DFT results

Within r2SCAN meta-GGA, Sc5Re24 [I-43m] is found to have an orbital-resolved DOS at EF for Sc 3d (eV⁻¹ per Sc atom) of 0.26 and an orbital-resolved DOS at EF for Re 5d (eV⁻¹ per Re atom) of 0.43.

Within r2SCAN meta-GGA, BaZn2Ga2 [P4/nmm] is found to have an orbital-resolved DOS at EF for Ba 5d (eV⁻¹ per Ba atom) of 0.58, an orbital-resolved DOS at EF for Zn 3d (eV⁻¹ per Zn atom) of 0.014, an orbital-resolved DOS at EF for Ga 4s (eV⁻¹ per Ga atom) of 0.042 and an orbital-resolved DOS at EF for Ga 4p (eV⁻¹ per Ga atom) of 0.55.

Within r2SCAN+rVV10, tetragonal Ba₂CaPt₄Sb₃ [P4̄m2, tetragonal] is found to have an orbital-resolved DOS at EF for Ba 5d (eV⁻¹ per Ba atom) of 0.46, an orbital-resolved DOS at EF for Ca 3d (eV⁻¹ per Ca atom) of 0.20, an orbital-resolved DOS at EF for Pt 5d (eV⁻¹ per Pt atom) of 0.31, an orbital-resolved DOS at EF for Sb 5s (eV⁻¹ per Sb atom) of 0.039 and an orbital-resolved DOS at EF for Sb 5p (eV⁻¹ per Sb atom) of 0.43.

Within r2SCAN meta-GGA, tetragonal LaSc₄Y₁₅ [P4/mmm, tetragonal] is found to have an orbital-resolved DOS at EF for La 5d (eV⁻¹ per La atom) of 0.68, an orbital-resolved DOS at EF for La 4f (eV⁻¹ per La atom) of 0.10, an orbital-resolved DOS at EF for Y 4d (eV⁻¹ per Y atom) of 0.79 and an orbital-resolved DOS at EF for Sc 3d (eV⁻¹ per Sc atom) of 0.90.

Within r2SCAN meta-GGA, monoclinic AuCd₃Li₈ [Cm, monoclinic] is found to have an orbital-resolved DOS at EF for Au 5d (eV⁻¹ per Au atom) of 0.045 and an orbital-resolved DOS at EF for Cd 4d (eV⁻¹ per Cd atom) of 0.005.

Within r2SCAN+rVV10, NpSbTe4 [C2/m] is found to have an orbital-resolved DOS at EF for Np 6d (eV⁻¹ per Np atom) of 0.23, an orbital-resolved DOS at EF for Np 5f (eV⁻¹ per Np atom) of 0.28, an orbital-resolved DOS at EF for Sb 5s (eV⁻¹ per Sb atom) of 0.28, an orbital-resolved DOS at EF for Sb 5p (eV⁻¹ per Sb atom) of 0.057, an orbital-resolved DOS at EF for Te 5s (eV⁻¹ per Te atom) of 0.004 and an orbital-resolved DOS at EF for Te 5p (eV⁻¹ per Te atom) of 0.39.

orthorhombic Ga₅Pd₃Y₂ [Ibam, orthorhombic] was studied in r2SCAN meta-GGA, where its orbital-resolved DOS at EF for Y 4d (eV⁻¹ per Y atom) equals 0.71, its orbital-resolved DOS at EF for Pd 4d (eV⁻¹ per Pd atom) equals 0.29, its orbital-resolved DOS at EF for Ga 4s (eV⁻¹ per Ga atom) equals 0.033 and its orbital-resolved DOS at EF for Ga 4p (eV⁻¹ per Ga atom) equals 0.37.

orthorhombic AlLaSi₂ [Pnma, orthorhombic] was studied in r2SCAN meta-GGA, where its orbital-resolved DOS at EF for La 5d (eV⁻¹ per La atom) equals 0.54, its orbital-resolved DOS at EF for La 4f (eV⁻¹ per La atom) equals 0.16, its orbital-resolved DOS at EF for Al 3p (eV⁻¹ per Al atom) equals 0.19 and its orbital-resolved DOS at EF for Si 3p (eV⁻¹ per Si atom) equals 0.21.

Within r2SCAN meta-GGA, orthorhombic Ga₃IrSc₂ [Fmmm, orthorhombic] is found to have an orbital-resolved DOS at EF for Sc 3d (eV⁻¹ per Sc atom) of 0.55, an orbital-resolved DOS at EF for Ir 5d (eV⁻¹ per Ir atom) of 0.41, an orbital-resolved DOS at EF for Ga 4s (eV⁻¹ per Ga atom) of 0.010 and an orbital-resolved DOS at EF for Ga 4p (eV⁻¹ per Ga atom) of 0.26.

CaLaY2As4 [P2/m] was studied in r2SCAN+rVV10, where its orbital-resolved DOS at EF for Ca 3d (eV⁻¹ per Ca atom) equals 0.23, its orbital-resolved DOS at EF for La 5d (eV⁻¹ per La atom) equals 0.22, its orbital-resolved DOS at EF for La 4f (eV⁻¹ per La atom) equals 0.084, its orbital-resolved DOS at EF for Y 4d (eV⁻¹ per Y atom) equals 0.16, its orbital-resolved DOS at EF for As 4s (eV⁻¹ per As atom) equals 0.003 and its orbital-resolved DOS at EF for As 4p (eV⁻¹ per As atom) equals 0.71.

Within r2SCAN meta-GGA, tetragonal GePt₄Sb₃Sr₂ [P4̄m2, tetragonal] is found to have an orbital-resolved DOS at EF for Sr 4d (eV⁻¹ per Sr atom) of 0.40, an orbital-resolved DOS at EF for Pt 5d (eV⁻¹ per Pt atom) of 0.36, an orbital-resolved DOS at EF for Ge 4s (eV⁻¹ per Ge atom) of 0.13, an orbital-resolved DOS at EF for Ge 4p (eV⁻¹ per Ge atom) of 0.31, an orbital-resolved DOS at EF for Sb 5s (eV⁻¹ per Sb atom) of 0.059 and an orbital-resolved DOS at EF for Sb 5p (eV⁻¹ per Sb atom) of 0.48.

trigonal Al₂O₉Sr₃Ta [P3̄m1, trigonal] was studied in r2SCAN meta-GGA, where its orbital-resolved DOS at EF for Sr 4d (eV⁻¹ per Sr atom) equals 0.027, its orbital-resolved DOS at EF for Al 3p (eV⁻¹ per Al atom) equals 0.004, its orbital-resolved DOS at EF for Ta 5d (eV⁻¹ per Ta atom) equals 0.005 and its orbital-resolved DOS at EF for O 2p (eV⁻¹ per O atom) equals 0.35.

Within r2SCAN meta-GGA, orthorhombic CrS₄SnZn [Imma, orthorhombic] is found to have an orbital-resolved DOS at EF for Zn 3d (eV⁻¹ per Zn atom) of 0.005, an orbital-resolved DOS at EF for Cr 3d (eV⁻¹ per Cr atom) of 1.07, an orbital-resolved DOS at EF for Sn 5s (eV⁻¹ per Sn atom) of 0.43, an orbital-resolved DOS at EF for Sn 5p (eV⁻¹ per Sn atom) of 0.043 and an orbital-resolved DOS at EF for S 3p (eV⁻¹ per S atom) of 0.23.

Within r2SCAN meta-GGA, monoclinic Al₂Ca₃Sn₄ [C2/m, monoclinic] is found to have an orbital-resolved DOS at EF for Ca 3d (eV⁻¹ per Ca atom) of 0.10, an orbital-resolved DOS at EF for Al 3p (eV⁻¹ per Al atom) of 0.060, an orbital-resolved DOS at EF for Sn 5s (eV⁻¹ per Sn atom) of 0.020 and an orbital-resolved DOS at EF for Sn 5p (eV⁻¹ per Sn atom) of 0.11.

Within r2SCAN meta-GGA, tetragonal CuIn₄Mg₅ [P4/mmm, tetragonal] is found to have an orbital-resolved DOS at EF for Cu 3d (eV⁻¹ per Cu atom) of 0.051, an orbital-resolved DOS at EF for In 5s (eV⁻¹ per In atom) of 0.12 and an orbital-resolved DOS at EF for In 5p (eV⁻¹ per In atom) of 0.42.

cubic ScYZn₂ [Fm3̄m, cubic] was studied in r2SCAN meta-GGA, where its orbital-resolved DOS at EF for Y 4d (eV⁻¹ per Y atom) equals 1.11, its orbital-resolved DOS at EF for Sc 3d (eV⁻¹ per Sc atom) equals 1.59 and its orbital-resolved DOS at EF for Zn 3d (eV⁻¹ per Zn atom) equals 0.021.

Within r2SCAN meta-GGA, tetragonal CNSc₆Sn₂ [P4/mmm, tetragonal] is found to have an orbital-resolved DOS at EF for Sc 3d (eV⁻¹ per Sc atom) of 0.83, an orbital-resolved DOS at EF for Sn 5s (eV⁻¹ per Sn atom) of 0.001, an orbital-resolved DOS at EF for Sn 5p (eV⁻¹ per Sn atom) of 0.017, an orbital-resolved DOS at EF for C 2p (eV⁻¹ per C atom) of 0.035 and an orbital-resolved DOS at EF for N 2p (eV⁻¹ per N atom) of 0.035.

orthorhombic As₂BaPd₄ [Cmmm, orthorhombic] was studied in r2SCAN meta-GGA, where its orbital-resolved DOS at EF for Ba 5d (eV⁻¹ per Ba atom) equals 0.35, its orbital-resolved DOS at EF for Pd 4d (eV⁻¹ per Pd atom) equals 0.39, its orbital-resolved DOS at EF for As 4s (eV⁻¹ per As atom) equals 0.039 and its orbital-resolved DOS at EF for As 4p (eV⁻¹ per As atom) equals 0.64.

Within r2SCAN meta-GGA, tetragonal Al₄CrRu₅ [P4/mmm, tetragonal] is found to have an orbital-resolved DOS at EF for Cr 3d (eV⁻¹ per Cr atom) of 0.69, an orbital-resolved DOS at EF for Ru 4d (eV⁻¹ per Ru atom) of 0.93 and an orbital-resolved DOS at EF for Al 3p (eV⁻¹ per Al atom) of 0.15.

orthorhombic Au₂PdSr₆ [Pnnm, orthorhombic] was studied in r2SCAN meta-GGA, where its orbital-resolved DOS at EF for Sr 4d (eV⁻¹ per Sr atom) equals 0.35, its orbital-resolved DOS at EF for Pd 4d (eV⁻¹ per Pd atom) equals 0.029 and its orbital-resolved DOS at EF for Au 5d (eV⁻¹ per Au atom) equals 0.010.

Within r2SCAN meta-GGA, hexagonal GaHf₅Sb₃ [P6₃/mcm, hexagonal] is found to have an orbital-resolved DOS at EF for Hf 5d (eV⁻¹ per Hf atom) of 0.50, an orbital-resolved DOS at EF for Ga 4s (eV⁻¹ per Ga atom) of 0.012, an orbital-resolved DOS at EF for Ga 4p (eV⁻¹ per Ga atom) of 0.11, an orbital-resolved DOS at EF for Sb 5s (eV⁻¹ per Sb atom) of 0.014 and an orbital-resolved DOS at EF for Sb 5p (eV⁻¹ per Sb atom) of 0.079.

Within r2SCAN meta-GGA, O3-sodium titanium disulfide is found to have an orbital-resolved DOS at EF for Ti 3d (eV⁻¹ per Ti atom) of 0.86 and an orbital-resolved DOS at EF for S 3p (eV⁻¹ per S atom) of 0.080.

tetragonal BiIn₂Mg [P4/mmm, tetragonal] was studied in r2SCAN+rVV10, where its orbital-resolved DOS at EF for In 5s (eV⁻¹ per In atom) equals 0.11, its orbital-resolved DOS at EF for In 5p (eV⁻¹ per In atom) equals 0.30, its orbital-resolved DOS at EF for Bi 6s (eV⁻¹ per Bi atom) equals 0.037 and its orbital-resolved DOS at EF for Bi 6p (eV⁻¹ per Bi atom) equals 0.37.

orthorhombic InSr [Cmcm, orthorhombic] was studied in r2SCAN meta-GGA, where its orbital-resolved DOS at EF for Sr 4d (eV⁻¹ per Sr atom) equals 0.35, its orbital-resolved DOS at EF for In 5s (eV⁻¹ per In atom) equals 0.021 and its orbital-resolved DOS at EF for In 5p (eV⁻¹ per In atom) equals 0.52.